DFT results

- Co₂PbF₆ (space group P3̄1m), neutral Co interstitial (Coᵢ), 27-atom host supercell: r2SCAN meta-GGA net spin moment of the cell 19 μB, largest spin moment on one atom 2.759 μB